At the HISS level, vanadium at the hafnium position in monoclinic HfO₂ (M_tot = 0 μ_B at q = +1, M_tot = 1 μ_B at q = 0) (remark: such values missed their lab check) shows a vertical photoluminescence energy for electron capture at charge +1 of 3.61 eV and an E_opt (vertical), electron photoionization to the conduction band from charge 0 of 6.08 eV.